HSE06 run on delta′-NbN (P63/mmc), -1.5% uniaxial strain along [1-100] finished: DOS near EF (about ±0.2 eV) = 0.123 states/eV per atom, ΔE vs. the undeformed cell = 4.078 meV/atom, uniaxial tensile stress (negative in compression) = -8.584 GPa
LDA run on Ni2CuAl (P4/mmm) finished: DOS near EF (about ±0.2 eV) = 0.247 states/eV per atom, average band velocity magnitude at EF = 4.696 10⁵ m/s
TPSS run on Ca2AgY (P4mm) finished: DOS near EF (about ±0.2 eV) = 1.150 states/eV per atom, average band velocity magnitude at EF = 2.477 10⁵ m/s
LDA run on Hf2PdIn (P4/mmm) finished: DOS near EF (about ±0.2 eV) = 0.729 states/eV per atom, average band velocity magnitude at EF = 4.056 10⁵ m/s
WC run on MnBeGeSiAs4 (I-4) finished: DOS near EF (about ±0.2 eV) = 0.104 states/eV per atom, degree of spin polarisation around EF = 7.06 %, maximum local spin moment = 3.884 Bohr magnetons
LDA run on CuCrSe2 (R3m), at p = 10 GPa finished: DOS near EF (about ±0.2 eV) = 0.296 states/eV per atom, average band velocity magnitude at EF = 2.138 10⁵ m/s, degree of spin polarisation around EF = 30.62 %, maximum local spin moment = 2.627 Bohr magnetons
HSE06 run on Ta3Nb4 (I4/mmm), (110) biaxial strain, ε = -1.5% finished: DOS near EF (about ±0.2 eV) = 1.142 states/eV per atom, ΔE vs. the undeformed cell = 5.593 meV/atom, mean in-plane stress σ∥ (positive = tensile) = -3.319 GPa
PBEsol run on Cu3P (P6_322) finished: DOS near EF (about ±0.2 eV) = 0.380 states/eV per atom
r2SCAN run on Sr2ZnCd3Al2Si2 (C2) finished: DOS near EF (about ±0.2 eV) = 0.239 states/eV per atom
LDA run on L21 MnFe2Si, (110) biaxial strain, ε = -0.8% finished: DOS near EF (about ±0.2 eV) = 1.003 states/eV per atom, average band velocity magnitude at EF = 1.357 10⁵ m/s, degree of spin polarisation around EF = 96.00 %, maximum local spin moment = 2.265 Bohr magnetons
PBEsol+SOC run on PTe (I4/mmm) finished: DOS near EF (about ±0.2 eV) = 0.382 states/eV per atom, average band velocity magnitude at EF = 9.865 10⁵ m/s
rSCAN run on Ba2TaSnO6 (P4/mmm), at p = 12 GPa finished: DOS near EF (about ±0.2 eV) = 0.288 states/eV per atom